Simulation summary

With DFT (r2SCAN), we obtain for the 119Sn Mössbauer spectrum of ZrTi12Sn3 in Pmmm a mean isomer shift against CaSnO3 or SnO2 of 1.51 mm/s.

Calculations on α-tetraphosphorus pentasulfide with r2SCAN+rVV10 shifted to the HSE06 gap yield a refractive index at long wavelengths of 2.41, an electronic permittivity of 5.79, a refractive index at 589 nm of 2.54, a birefringence at long wavelengths of 0.239, a birefringence at 589 nm of 0.279 and a Abbe number of 14.

Calculations on CrVI4 in P-1 with r2SCAN+U+rVV10 yield a largest spin moment within a sphere of 3.74 μB.

With r2SCAN+rVV10, we obtain for the 237Np Mössbauer spectrum of La2NpRb3Te6 in C2/m an isomer shift against NpAl2 (Np) of 25 mm/s.

With DFT (r2SCAN), we obtain for BiCaO6Y2 in R3 a gap slope with pressure of 2.8 meV/GPa, a calculated gap slope with log volume of -0.32 eV, a calculated least direct gap slope with log volume of -0.23 eV, a log moment slope with log volume of 0.28 and a hydrostatic bulk modulus of 117 GPa.

With DFT (r2SCAN), we obtain for Ti3Ru2Pt in P4/mmm a permittivity at 633 nm (ε1) of 9.2 and a permittivity at 633 nm (ε2) of 23.

With r2SCAN+rVV10, we obtain for C14H8N6O4Pb in P21212 an electron mass (along c) of 2.3 m_e, an electron mass (along a) of 16 m_e and an electron mass (along b) of 18 m_e.

With r2SCAN+U, we obtain for Ni2O6TeZn in Pnnm a mean Bader charge (Zn) of 1.39 e, a mean Bader charge (Ni) of 1.36 e, a mean Bader charge (Te) of 3.42 e and a mean Bader charge (O) of -1.25 e.